Simulation summary

At the MACE-MPA-0 (machine-learned potential) level, SnGe6Pb (Pm, monoclinic) (+1% biaxial strain in the (100) plane) shows an energy relative to the unstrained cell of 1.672 meV/atom and a mean in-plane stress, positive in tension of 0.977 GPa.
At the MACE-MPA-0 (machine-learned potential) level, NbV (Cmmm) (+2.4% biaxial strain in the (010) plane) shows an energy relative to the unstrained cell of 9.297 meV/atom and a mean in-plane stress, positive in tension of 3.447 GPa.
According to PET-OMAD-S (machine-learned potential), stannite-type Cu2CdSnSe4 (-2.4% biaxial strain in the (001) plane) has an energy relative to the unstrained cell of 4.929 meV/atom and a mean in-plane stress, positive in tension of -1.407 GPa.
According to PBEsol, a two-dimensional crystal of GeBi2S2Te2 (+3.2% uniaxial strain in its plane, at right angles to a shortest lattice vector) has an energy relative to the unstrained cell of 4.557 meV/atom and a uniaxial stress, positive in tension of 2.144 N/m.
According to MACE-MPA-0+D3(BJ) (machine-learned potential), ordered Al0.25Ga0.75Sb (P-43m, cubic) (-1.2% biaxial strain in the (110) plane) has an energy relative to the unstrained cell of 2.840 meV/atom and a mean in-plane stress, positive in tension of -1.333 GPa.
At the PET-OMat-S (machine-learned potential) level, RuCo4Si10 (R-3m, rhombohedral) (-1.5% uniaxial strain along [0001]) shows an energy relative to the unstrained cell of 1.719 meV/atom and a uniaxial stress, positive in tension of -2.781 GPa.
According to PBE, ordered Sn0.5Ge0.5Se0.5Te0.5 (R3m, rhombohedral) (+0.5% biaxial strain in the (11-20) plane) has an energy relative to the unstrained cell of 0.223 meV/atom and a mean in-plane stress, positive in tension of 0.330 GPa.
According to PBE+D3(BJ), LiInO2 (P4/nmm) (+0.75% biaxial strain in the (001) plane) has an energy relative to the unstrained cell of 0.469 meV/atom and a mean in-plane stress, positive in tension of 1.200 GPa.
At the PBE level, SnHfSiO6 (P2, monoclinic) (+2% biaxial strain in the (001) plane, other dimensions held) (remark: doubtful) shows an energy relative to the unstrained cell of 7.568 meV/atom.
According to EAM (force field), Pt3NiCu8 (Pmmm, orthorhombic) (+0.75% uniaxial strain along [100]) has an energy relative to the unstrained cell of 0.156 meV/atom and a uniaxial stress, positive in tension of 0.566 GPa.
At the SevenNet-0 (machine-learned potential) level, Fe4SnSi3 (R3) (+0.5% uniaxial strain along [0001]) shows an energy relative to the unstrained cell of 0.135 meV/atom and a uniaxial stress, positive in tension of 0.690 GPa.
According to PBEsol, Zr3O (P6322) (+1% biaxial strain in the (10-10) plane) has an energy relative to the unstrained cell of 2.188 meV/atom and a mean in-plane stress, positive in tension of 2.163 GPa.
According to PET-OMat-S (machine-learned potential), Ni4AgCuSn2 (R-3m, rhombohedral) (+0.8% uniaxial strain along [1-100]) has an energy relative to the unstrained cell of -0.004 meV/atom and a uniaxial stress, positive in tension of -0.015 GPa.
According to r2SCAN, antifluorite Li2O (-2% biaxial strain in the (111) plane) has an energy relative to the unstrained cell of 4.841 meV/atom and a mean in-plane stress, positive in tension of -4.724 GPa.
According to MACE-MPA-0+D3(BJ) (machine-learned potential), ordered Sc0.6Ga0.4N (C2/m, monoclinic) (-2.25% biaxial strain in the (001) plane) has an energy relative to the unstrained cell of 15.09 meV/atom and a mean in-plane stress, positive in tension of -10.62 GPa.
At the PET-OMat-S (machine-learned potential) level, Mo6PtAl (Pm-3, cubic) (+1.6% biaxial strain in the (110) plane) shows an energy relative to the unstrained cell of 7.291 meV/atom and a mean in-plane stress, positive in tension of 4.693 GPa.
According to PET-OMat-S (machine-learned potential), YBiSbO4Br (I4/mmm) (+1.5% biaxial strain in the (001) plane) has an energy relative to the unstrained cell of 5.270 meV/atom and a mean in-plane stress, positive in tension of 3.193 GPa.
According to Stillinger-Weber (force field), wurtzite ZnS (P6_3mc, hexagonal) (-1.5% biaxial strain in the (0001) plane, other dimensions held) has an energy relative to the unstrained cell of 5.778 meV/atom and a mean in-plane stress, positive in tension of -3.492 GPa.
At the MACE-MPA-0 (machine-learned potential) level, Al2AsSb (P-4m2) (+2% biaxial strain in the (001) plane, other dimensions held) shows an energy relative to the unstrained cell of 8.085 meV/atom and a mean in-plane stress, positive in tension of 2.343 GPa.
At the PET-MAD-S 1.6 (machine-learned potential) level, a sheet of BiSbTe3 (+1% biaxial strain in its plane) shows an energy relative to the unstrained cell of 1.234 meV/atom and a mean in-plane stress, positive in tension of 0.601 N/m.
At the PBE level, In2AlAsSb2 (Pm) (+0.5% biaxial strain in the (010) plane) shows an energy relative to the unstrained cell of 0.429 meV/atom and a mean in-plane stress, positive in tension of 0.448 GPa.
At the Stillinger-Weber (force field) level, ordered ZnS0.6Se0.4 (R3m, rhombohedral) (+2% uniaxial strain along [1-100], other dimensions held) shows an energy relative to the unstrained cell of 3.233 meV/atom and a uniaxial stress, positive in tension of 2.438 GPa.
At the CHGNet 0.3.0 (machine-learned potential) level, ordered Cs0.25K0.75Cl (Pm-3m, cubic) (-0.8% biaxial strain in the (001) plane) shows an energy relative to the unstrained cell of 0.588 meV/atom and a mean in-plane stress, positive in tension of -0.302 GPa.
At the revPBE+D3(BJ) level, ordered Ga0.5Al0.5N (P3m1, trigonal) (+2% uniaxial strain along [0001]) shows an energy relative to the unstrained cell of 4.582 meV/atom and a uniaxial stress, positive in tension of 6.939 GPa.